formula  symmetry  system  method  result
Li₂ZrSiO₅  P4/nmm, #129  -  rigid-ion Morse (force field)  V/N 11 Å³/atom
beta-zirconium nitride chloride  -  isolated sheet, 1-layer-thick film  PBEsol  valence band maximum below the vacuum level 6.7 eV